With r2SCAN, we obtain for vacancy-assisted diffusion of substitutional F on O sites in bromellite (BeO) (path: the lowest for long-range travel within one plane, charge +1) (remark: a rival form or path lies close; not checked against measurements) a ΔVm (> 0 if the migration barrier rises under compression) of 4.2 Å^3, a strain derivative of the migration barrier for biaxial strain in the (001) plane (tensile positive) of -114 meV/%, a (∂Em/∂ε)_min over orientations, uniaxial stress along [100], tension positive of -63 meV/% and a maximum strain derivative of the migration barrier over orientations, uniaxial stress along [100] (tensile strain positive) of -4 meV/%. With PBEsol on r2SCAN+rVV10 geometries, we obtain for a shorted FeCAP made of (001)-oriented Pca21 Hf0.5Zr0.5O2 and Nb(110) electrodes (8 cation planes thick, ordered alloy, bcc Nb strained to fit the film, abrupt single-domain model, polarization counted from cubic fluorite, polarized from bottom to top, with one O moved from the film's outermost layer into the electrode at the top interface, one per 79 Å², neutral cell) (remark: the same calculation in r2SCAN+rVV10 missed its lab check) an energy change on moving that oxygen atom into the electrode of 0.66 eV. With HSE06 on r2SCAN+rVV10 geometries, we obtain for tetragonal HfO2:Sc,P (P42/nmc, 6.25% Sc and 6.25% P relative to all cations) (stress-free, one quasi-random Hf28Sc2P2O64 cell) (remark: the same calculation in r2SCAN+rVV10 missed its lab check; the tetragonal cell is distorted, and is tetragonal only on average) a total energy relative to the ferroelectric orthorhombic phase (Pca21) of -85.0 meV per formula unit. With PBEsol ΔSCF on r2SCAN+rVV10 geometries, we obtain for a surface Ru atom (bonded to 4 H and 9 Ru, and to Si of the adsorbate; 0.3 Å above the adsorbate-free surface's top heavy atom; one of 2 alike) beside intact adsorbed SiH2(NEt2)2 on Ru(0001), with a full layer of H in fcc hollows (coverage 0.63 per nm²) (remark: its lab check passed, but had no case like this; at best metastable, as a reacted form is lower) a Ru 3d5/2 BE (vs. EF, one-point calibration to experiment) of 279.92 eV and a ΔBE(Ru 3d5/2) vs. the substrate peak of -0.07 eV. Calculations on a shorted capacitor of polar (Pca21) Hf0.5Zr0.5O2 (001) between Si-ended CoSi2(001) electrodes (8 cation planes thick, ordered alloy, fluorite-type CoSi2 strained to fit the film, abrupt single-domain model, polarization counted from cubic fluorite, with 1/2 O removed and 1/2 F added for each outermost cation at its top interface, polarized away from the top interface, at the interface that the polarization points toward) with r2SCAN+rVV10 (remark: not checked against measurements; the electrode is strained by up to 5.1%) yield an areal density of contacts between zirconium in the film and silicon in the electrode of 15.1 per nm², a closest Zr(film)···Si(electrode) contact of 2.82 Å and a mean contact distance d(Zr_film–Si_electrode) of 2.92 Å. Calculations on gaseous Ni(OH)(dmap)⁺ (doublet, cation of: (1-dimethylamino-2-propoxo)(hydroxo)nickel) with B2GP-PLYP-D3(BJ)//ωB97X-D3(BJ) (remark: spin-contaminated) yield a quartet–doublet electronic energy gap (EQ − ED) of 0.73 eV. With HSE06 on r2SCAN+rVV10 geometries, we obtain for antipolar orthorhombic Pbca Hf0.5Zr0.5O2 with cation fractions of 9.38% yttrium and 9.38% vanadium (stress-free, one quasi-random Hf13Zr13Y3V3O64 cell) (remark: not checked against measurements; the polar phase is strongly distorted) an offset of the highest occupied level from that of the polar Pca2_1 phase, aligned at the anions of 0.02 eV and a conduction band minimum relative to that of the polar Pca21 phase (aligned at the anions) of -0.44 eV. With rev-vdW-DF2, we obtain for adsorbed CHF3 on θ-phase TaN(0001) with every next-layer N site taken by NH (coverage 1.12 per nm², intact) (remark: not checked against measurements; an idealized termination) an adsorption energy E_ads (negative = exothermic) of -0.22 eV. Calculations on In_i diffusion in orthorhombic Ni2Si (space group Pnma, orthorhombic) (axes b < a < c) with r2SCAN (remark: not checked against measurements) yield a migration energy along [010] of 1.83 eV, a 3D migration barrier of 2.08 eV and a dissolution energy of In at the rate-limiting saddle point (reference: bulk indium) of 6.90 eV. With r2SCAN+rVV10, we obtain for a gain peak (mostly the antisymmetric C-H stretch of CH3 bonded to Si) in the infrared difference spectrum (after less before, reacting groups only, field normal to the surface, 20 cm-1 line width) of the step O-H* + SiMe3(NMe2) → O-SiMe3* + HNMe2 on saturated GaAs(110) with one Ga–OH bond per topmost Ga and one As–H bond per topmost As (1.4 nm² cell) (remark: not checked against measurements; the product may have lower forms) a per-cell gain in infrared absorption intensity, given as that of one equally tall line of 27 km/mol. Calculations on Pca2₁ HfO2 with 6.25% Lu on cation sites, compensated by vacancies on 1.56% of O sites ((111) film at 0% biaxial strain, one quasi-random Hf30Lu2O63 cell, lowest unconstrained path found for polarization reversal in 32 formula units) with r2SCAN (remark: not checked against measurements) yield an energy barrier to polarisation reversal, ΔEb of 46.4 meV per formula unit. With PBEsol, we obtain for the band of the Si-H stretch of SiH bonded to three Si (2 modes per cell) beside the reacting site before the step Si2H6(g) → SiH3* + SiH3* (at two bonded surface atoms (bare Ge and bare Ge)) on otherwise H-terminated Si(110) (1.3 nm² cell) (remark: not checked against measurements) an integrated IR absorption intensity per cell, polarised along the surface normal of 16 km/mol. Calculations on a Cu dopant on a Zr site (Cu_Zr) in monoclinic ZrO2 (space group P21/c, monoclinic) (net spin 3 μB at charge +2 and 2 μB at charge +1) with HISS (remark: the same atoms are lower as another defect; the spin is unsure; the host itself traps this carrier about as well; this method missed its lab check) yield a charge-state transition level (2+/+) referenced to the VBM of 0.80 eV and a charge-state transition level (2+/+) under the CBM of 5.34 eV. Calculations on an unsupported 6-cation-layer (100) slab cleaved from ferroelectric o-HfO2 (Pca21) (polar axis c, 1×2 cell, bare, doped with 1 Zr for Hf per 51 Å² cell, dopants in the second cation layer) with r2SCAN+rVV10 (remark: not checked against measurements) yield a mean effective co-ordination number of zirconium of 6.1, an average Zr bond length of 2.119 Å, a mean Bader charge qB of zirconium of 2.67 e and a bond-vector change averaged over bonds far from the dopants of 0.01 Å. Calculations on Si2H6(ads) → SiH3SiH2(ads) + H(ads) on Rh(211) at a Cl precoverage of 5.6 nm⁻² (1.07 nm² cell) with rev-vdW-DF2 (remark: this method missed its lab check on clean surfaces' barriers; the saddle has no imaginary mode on a rigid slab; the saddle is mainly another motion than the bond's breaking) yield a TS energy vs. gas-phase reactant of -0.23 eV. With r2SCAN+rVV10, we obtain for a perovskite SrZrO3 supercell of 8 formula units with 1 Zr replaced by Ga and 1 H added interstitially (lowest arrangement found, stress-free, space group P1, pseudocubic axes a ≤ b ≤ c) (remark: not checked against measurements) a lattice parameter a of 4.071 Å, a lattice parameter b of 4.083 Å, a unit-cell dimension c of 4.100 Å, a unit-cell volume per formula unit (V/Z) of 68.14 Å^3, a mean angle subtended at a shared anion by adjacent octahedral cations of 156.4 deg and a greatest deviation of any interaxial angle from 90° of 0.5 deg. With HSE06 on r2SCAN geometries, we obtain for a Zn atom (bonded to 4 O; 3.38 Å from the defect) at an O vacancy (charge 0; the missing O was bonded to 1 Ga and 3 Zn; nearest metals Ga at 1.4 Å, Zn at 1.6 Å, Zn at 2.2 Å, Zn at 2.3 Å and Zn at 3.2 Å) in amorphous gallium zinc oxide with an atomic Ga:Zn ratio of 1:2 (remark: such values missed their lab check; a learned potential made the glass) a zinc-67 quadrupolar coupling C_Q of 9.0 MHz. Calculations on the gas-phase dissociative electron attachment e⁻ + Y(NH2)(NMe2)2 → Y(NH2)(NMe2)⁻ + NMe2 with PBE0-D3(BJ)//ωB97X-D3(BJ) (remark: not checked against measurements) yield a 0 K thermochemical limit for the reaction of 2.78 eV. Calculations on an O atom (neighbours In at 2.05 Å (which has 5 O), In at 2.09 Å (5 O), In at 2.18 Å (5 O); 2.56 Å from the defect) at an O vacancy holding one H (charge +1; as H on metal; the missing O was bonded to 3 In and 1 Ga; nearest metals Ga at 1.8 Å, In at 2.2 Å, In at 2.5 Å, In at 2.8 Å and In at 3.6 Å) in amorphous mixed oxide of indium, gallium and zinc in the atomic proportions 10:1:1 with HSE06 ΔSCF on r2SCAN geometries (remark: not checked against measurements; a learned potential made the glass; the structure isn't a minimum in HSE06; without the cell's charged background, about 0.2 eV higher per unit of positive charge) yield a core-electron binding energy shift ΔCEBE of O 1s from the O mean in the defect-free film of 0.06 eV. Calculations on an O vacancy near the interface of SiO2 on Ge(001) (0.5 Å into the amorphous SiO2 from interface 1, total charge 0, reaction: Si-Ge + H2O → Si-OH + H-Ge) with r2SCAN+rVV10 (remark: one path at one site in one model; may include a change elsewhere in the stack; more than one step, with one saddle converged; not checked against measurements) yield a forward barrier height of 1.06 eV and an energy of the transition state relative to the final state of 1.33 eV. With r2SCAN, we obtain for Cd on In's site next to N on P's site in zinc-blende InP (space group F-43m) (charge -1, C3v symmetry, atom: the defect's N, with 3 In and 1 Cd as neighbours) an Einstein wavenumber ν̃_E in the stiffest direction with the remaining atoms held fixed of 465 cm⁻¹, a middle principal Einstein frequency of the atom with the rest of the lattice held fixed of 465 cm⁻¹ and a ν̃_E (softest axis, all other atoms fixed) of 381 cm⁻¹. Calculations on gaseous HfCl3(acac) (name: (acetylacetonato)trichlorohafnium) with binary-encounter-Bethe (BEB) theory on G0W0 levels//ωB97X-D3(BJ) (remark: not checked against measurements) yield an electron collisional ionisation rate coefficient in a Maxwellian plasma with kT_e = 2 eV of 5.8e-16 m³/s, an electron collisional ionisation rate coefficient in a Maxwellian plasma with kT_e = 3 eV of 5.3e-15 m³/s, an electron collisional ionisation rate coefficient in a Maxwellian plasma with kT_e = 5 eV of 3.7e-14 m³/s and an electron collisional ionisation rate coefficient in a Maxwellian plasma with kT_e = 10 eV of 2e-13 m³/s. Calculations on a Na dopant on a Zn site adjacent to a N dopant on an O site (Na_Zn–N_O) in B4 ZnO (charge +4, C1 symmetry, local vibrational mode: the 5th highest of 5 found about its light atoms, in a phonon gap) with r2SCAN (remark: its lab check passed, but had no case like this; further local modes may be missing) yield a harmonic frequency ω of 326 cm⁻¹ and a ν̃_harm (¹⁴N → ¹⁵N at the defect's N) of 323 cm⁻¹. With PBEsol on rescaled r2SCAN geometries, we obtain for Cl trapped at a vacancy in hexagonal Hf (space group P63/mmc, hexagonal) (Cl next to 5 Hf) (remark: not checked against measurements) an interstitial Cl–vacancy binding energy without zero-point correction (positive = attractive) of 1.07 eV and a vacancy trap binding energy for the chlorine interstitial (attraction positive, r2SCAN ZPVE included) of 1.09 eV. Calculations on the transition state of the gas-phase protolysis Rh(C2H4)2Cp + CH3CH2OH → Rh(CH3CH2O)(C2H4)2 + CpH (singlet path) with ωB97X-D3(BJ) yield a magnitude of ν_imag of 599 cm⁻¹ and a total Hirshfeld charge of the reactant 1 fragment of 0.14 e. With HSE06, we obtain for a C vacancy defect adjacent to a P dopant on a C site (v_C–P_C) in 4H-SiC (on the hexagonal site of C and the hexagonal site of C, net spin 1 μB at charge 0 and 0 μB at charge -1) (remark: one charge is never the lowest (negative U); such energies were too low in their lab check) a photon energy of vertical emission on electron capture at charge 0, if radiative of 0.25 eV, an optical ionization energy (vertical) for electron detrapping from charge -1 of 1.55 eV, a vertical optical emission energy, defect to valence band, charge -1 before capture of 1.59 eV and a vertical valence-band-to-defect transition energy, initial charge 0 of 2.89 eV. Calculations on the elementary step Al(CH3)F* + * → Al(CH3)* + F* on Ni2Al3(10-11) with Al termination with r2SCAN+rVV10//rev-vdW-DF2 (remark: this method puts whole depositions too far uphill) yield a reaction energy relative to isolated adsorbed species, without coadsorbate interactions of -0.26 eV. With HSE06 (relaxed in HSE06), we obtain for H interstitial in 1:2:1 (In:Ga:Zn) amorphous In-Ga-Zn oxide (remark: a learned potential made the glass; the activation energy is too high, to judge by measurements) a sample-to-sample σ of the long-range Em referenced to the deepest site, q = +1 of 0.18 eV. With r2SCAN, we obtain for a free-standing 0.63 nm thick (110) film of cubic PtAl2 (space group Fm-3m, cubic) (3 atomic layers, 300 K, current along [001]) (remark: not checked against measurements) a conductance per unit width in the ballistic limit (Fermi energy shifted by -0.2 eV) of 5.29 G₀/nm, a conductance per unit width in the ballistic limit (Fermi energy shifted by -0.1 eV) of 6.68 G₀/nm, a conductance per unit width in the ballistic limit (Fermi energy shifted by +0.1 eV) of 6.52 G₀/nm and a conductance per unit width in the ballistic limit (Fermi energy shifted by +0.2 eV) of 5.55 G₀/nm. Calculations on an unsupported 2-cation-layer (001) slab cleaved from ferroelectric o-HfO2 (Pca21) (polar axis c, 1×2 cell, with 1 × (O²⁻ added on the positive face and O²⁻ taken off on the negative face) per 52 Å² cell, faces named by its polarization as cut) with r2SCAN+rVV10 (remark: not checked against measurements; the film left that phase as it relaxed, and what it became depends on the search) yield a percentage change from bulk in the separation of cation layers 1 and 2 (labelled from the positively polarised face) of -10.6 %. Calculations on a shorted capacitor of polar (Pca21) Hf0.5Zr0.5O2 (111) between Pt(111) electrodes (6 cation planes thick, ordered alloy, fcc Pt strained to fit the film, abrupt single-domain model, polarization counted from cubic fluorite, with 1/2 O removed and 1/2 N added for each outermost cation at its top interface, polarized away from the top interface) with RPBE on r2SCAN+rVV10 geometries (remark: not checked against measurements; an electrode reconstructed in the reference capacitor) yield a change in conduction band offset at the top electrode relative to the stoichiometric interface of -0.31 eV. With HSE06, we obtain for a P dopant on an O site (P_O) in cubic In2O3 (charge +2, spin 1/2, about C1 symmetry) (remark: this charge is never the stable one) a spin population summed over all In atoms of 0.09 electrons, a spin population summed over all O atoms of 0.31 electrons and a spin population summed over all P atoms of 0.60 electrons.